First-principles data

Within r2SCAN, a tetragonal Rb2CdSnTe4(100) slab in I-42m (13.1 Å thick film) is found to have an ionization energy of 5.53 eV. Within PBEsol, a neutral hydrogen interstitial in cubic CuGa4AlO8 in F-43m (cell size N_atoms = 28) (remark: doubtful: a missing or small moment may come from starting with too little spin, or none) is found to have a density of states within about 0.4 eV of the Fermi level of 0.214 states/eV per atom. Lead at the iridium position in orthorhombic Hf2ZrIrN in Cmcm (1 in every 6 substituted) was studied in PET-OMAD-S (machine-learned potential), where its substitution energy equals 1.99 eV. Within HSE06, ZnLuAlSeTe3 in P1 is found to have a computed band gap of 1.85 eV. Cadmium at the silver position in rhombohedral AgNO3 (silver(I) nitrate) in R-3c (1 in every 6 substituted) was studied in r2SCAN, where its substitution energy equals -0.58 eV. a tetragonal FeCoNi3(110) slab in I4mm (6.9 Å thick film) was studied in HSE06, where its computed band gap equals 0.00 eV. Within HSE06, the (110) surface of HfZr4Zn in P4/mmm (4.4 Å film) (remark: doubtful: it includes the strain energy of another functional's geometry) is found to have a surface energy of 1.52 J/m2. orthorhombic HfZrNi4Cu6 in Immm was studied in mBEEF, where its density of states within about 0.4 eV of the Fermi level equals 0.550 states/eV per atom. Within LDA, nitrogen at the sulfur position (site 5 of 6) in trigonal Cd3HgZn2S6 in P3m1 (1 in every 18 substituted) (remark: doubtful: it includes the strain energy of another functional's geometry) is found to have a substitution energy of 3.29 eV. Within PBEsol+DMFT, Cu substituting for Rh in FeRh2In in Fm-3m (1 in 16) is found to have a largest lasting moment of a d shell in the paramagnet of 3.028 μB and a largest instantaneous moment of a d shell of 3.142 μB. YAgAl in P3m1 was studied in HSEsol, where its density of states within about 0.4 eV of the Fermi level equals 0.389 states/eV per atom. Within r2SCAN, Pd substituting for Ag (site 1 of 2) in Ag4Al5 in P-1 (1 in 16) is found to have a substitution energy of -1.56 eV. A 2D form of trigonal CrSeBr (chromium selenide bromide) in P3m1 (1-layer) was studied in LDA (remark: doubtful), where its electron affinity equals 4.34 eV. orthorhombic LaTaN2O in Pmc21 was studied in PBEsol, where its mean electron effective mass equals 0.51 m_e. Within r2SCAN, Sb substituting for Hf in Hf3Zn3N in Fd-3m (1 in 12) is found to have a density of states within about 0.4 eV of the Fermi level of 0.478 states/eV per atom. Zirconium at the hafnium position (6-fold site) in Ti2Ni-type Hf2Rh (1 in every 16 substituted) was studied in r2SCAN, where its density of states within about 0.4 eV of the Fermi level equals 0.798 states/eV per atom.